Computed values

Compound; Space group; System; Theory; Lattice parameter a [Å]; c [Å]; Average of the 6 shortest interatomic distances from the doping site [Å]; per-atom volume change ΔV/V0 [%]
HgSbAs; P3m1; substitutional silicon on the antimony site, 1 in 9; PBEsol; 3.940; 5.461; 2.703; -2.001